DFT results

We ran r2SCAN meta-GGA on one F atom replacing one O atom in amorphous In-Ga-Zn oxide (In:Ga:Zn atomic ratio 1:2:1) (at an O site originally bonded to Ga at 1.82 Å, Ga at 1.85 Å, Ga at 2.09 Å, Fermi level at the conduction band minimum, against ½F2 and ½O2) (remark: a learned potential made the glass; not checked against measurements; one site in one model; the ion has left its site, so it's more like an interstitial near a neutral vacancy) and found that its formation energy (charge -1) is 0.06 eV.